First-principles data

| Formula | Symmetry | System | Theory | Remark | Result |
|---|---|---|---|---|---|
| RbBa3CrTiRu2O12 | Cmme | - | DFT-r2SCAN | the magnetic order is undecided | highest magnetic moment on any atom 2.17 Bohr magnetons; magnetization 0.14 T; energy advantage of parallel spin alignment over the best alternative arrangement -233 meV per magnetic atom |
| CuScCr4S8 | F-43m | - | DFT-r2SCAN | - | heat of formation -1.16 eV per atom |
| Pt4Ge | I4/mmm | - | DFT-r2SCAN | - | cell volume per atom 16.1 Å³/atom |
| Ti3Mo18Re6Se32 | P1 | - | DFT-r2SCAN | - | calculated bandgap energy 0.29 eV |
| MnAlB4 | I-4m2 | - | DFT-r2SCAN | - | rigidity modulus 121 GPa; modulus of elasticity in tension 295 GPa |
| ZrV3O9 | Cc | - | r²SCAN+DMFT at 600 K, paramagnetic | - | largest equal-time local moment along one axis in DMFT 1.56 Bohr magnetons; largest long-time local moment (z component, paramagnetic DMFT) 0.85 Bohr magnetons |
| Rh2SbTe6 | P-31m | - | DFT-r2SCAN | - | heat of formation -0.32 eV per atom |
| Ti2Co3RhSn2 | Pn-3m | double counting: fixed, bands: r2scan, kelvin: 600 | r²SCAN+DMFT at 600 K with a fixed double counting, paramagnetic | - | charge gap of the paramagnetic DMFT solution 0.0 eV; largest long-time local moment (z component, paramagnetic DMFT) 0.58 Bohr magnetons; largest equal-time local moment along one axis in DMFT 1.54 Bohr magnetons |
| TiPd3Si3 | Pm | - | DFT-r2SCAN | - | net magnetization 0.00 μ_B/atom |
| DyNiPtO4 | P21/c | - | r²SCAN+U | - | heat of formation -2.00 eV per atom |
| ZnW2O5 | R3m | - | DFT-r2SCAN | - | heat of formation -1.97 eV per atom |
| TiVMnC | I4mm | - | DFT-r2SCAN | - | net magnetization 0.08 μ_B/atom |
| SrRh2Ge4 | Pnma | - | DFT-r2SCAN | - | heat of formation -0.50 eV per atom |
| quartz-type AlAsO4 | - | - | diffusion Monte Carlo on cohesion (with LDA's fixed nodes, against r²SCAN+rVV10) | - | DMC correction to the cohesive energy -0.03 eV per atom |
| KBiScOsO6 | P21 | - | DFT-HSE06 | - | calculated bandgap energy 1.90 eV |
| Li2SrNiCuN2 | Amm2 | - | PBEsol+DMFT at 600 K with a fixed double counting, paramagnetic | - | charge gap of the paramagnetic DMFT solution 0.0 eV; DMFT mass renormalization 1.70; Sommerfeld parameter γ per f.u. in dynamical mean-field theory (DMFT) 6.8 mJ/(mol K²); largest equal-time local moment along one axis in DMFT 1.09 Bohr magnetons; largest long-time local moment (z component, paramagnetic DMFT) 0.30 Bohr magnetons |
| Sr2Mg3O5 | C2/m | - | DFT-r2SCAN | - | cell volume per atom 12.7 Å³/atom |
| Ba5CuC2O2 | Pm | - | r²SCAN+rVV10 | - | mass per unit volume 4.67 g/cm³; E_hull (compound itself excluded from the hull) 56 meV per atom; atomisation energy per atom 4.77 eV per atom; electronic density of states at the Fermi level N(E_F) 0.20 per eV per atom |
| MgBe8C3N2 | P-3m1 | - | DFT-HSE06 | - | calculated minimum direct band gap 4.42 eV |
| LiAlTe2 | I-42d | - | r²SCAN+rVV10 | - | calculated bandgap energy 2.67 eV |
| NiPd5 | P-6m2 | - | DFT-r2SCAN | - | bulk modulus B_0 179 GPa |
| ordered W4.75Mo0.25Si | P4/mmm | along: 0 0 1 | DFT-r2SCAN | - | ideal strength in tension 34.5 GPa; tensile strain at maximum stress 16 % |
| Cs2KOsO6 | Pmn21 | - | DFT-r2SCAN | - | heat of formation -1.45 eV per atom |
| AuSi | Cmcm | NSP calculation | DFT-r2SCAN | - | mass per unit volume 9.62 g/cm³; atomisation energy per atom 3.98 eV per atom; electronic density of states at the Fermi level N(E_F) 0.345 per eV per atom |